Computed values

Compound; Space group; Method; Width of the energy window where the principal components of Re ε differ in sign [eV]; C*ab; L*; Color coordinate a*; CIELAB b*; Smallest eigenvalue of the plasma frequency tensor [eV]
YBiTe8; #99; r²SCAN; 1.20; 1; 82; 1; 1; 0.21
CaPtP; P-6m2; r2SCAN+rVV10; 0.84; 12; 79; 0.00; 12; 2.37
Ta2SbS4; #164; r2SCAN+rVV10; 0.32; 10; 60; 9; -5; 2.47
Li2InGa; F-43m; r²SCAN; 0.00; 4; 81; -1; -4; 2.73
hafnium tritelluride; #59; r²SCAN; 0.30; 10; 68; 3; 9; 1.51
Cu2Al3; #164; r²SCAN; 0.00; 2; 81; 1; -2; 5.80
Tl2CdInTe5; #44; r2SCAN+rVV10; 0.99; 9; 59; 1; -9; 0.05
BaMg4Si2; #136; r2SCAN+rVV10; 0.00; 3; 79; -2; 2; 2.77
BaPdIn2; #63; r²SCAN; 0.00; 0.00; 76; 0.00; 0.00; 3.69
TlPbTe2F2; #99; r2SCAN+rVV10; 2.28; 35; 83; -6; 34; 0.07
Ca2MgIn3; #123; r²SCAN; 0.00; 12; 83; 9; 8; 4.89
Pt3Ga4Ge2; #139; r²SCAN; 0.00; 11; 83; 5; 10; 5.91
SrZn2; P6/mmm; r²SCAN; 0.00; 2; 85; 1; 2; 5.45
SrPd2; #194; r²SCAN; 0.00; 2; 77; 0.00; 2; 1.96
CaNiZnSi; #63; r²SCAN; 0.00; 13; 82; -1; 13; 5.04
ThSbTe; P4/nmm; r2SCAN+rVV10; 0.82; 9; 66; -2; -9; 1.04
LuPdGa; #62; r²SCAN; 0.00; 16; 80; 1; 15; 3.51
Ca3Ga2Ge; #63; r2SCAN+rVV10; 0.17; 1; 73; 0.00; 1; 2.02
TiTeSe; #10; r²SCAN; 0.11; 4; 64; 3; 2; 0.56
ScAlB4; Pbam; r²SCAN; 0.00; 3; 73; 2; 2; 3.05
K2TiNiH6; P4/mmm; r2SCAN+rVV10; 0.99; 6; 55; 2; 5; 0.93
ZrRu2Zn; #225; r2SCAN+rVV10; 0.00; 11; 74; -6; 10; 4.72
Zr5Te4; #87; r²SCAN; 0.00; 7; 71; 4; 6; 2.39
MgGa2; #194; r²SCAN; 0.00; 1; 89; -1; 1; 4.43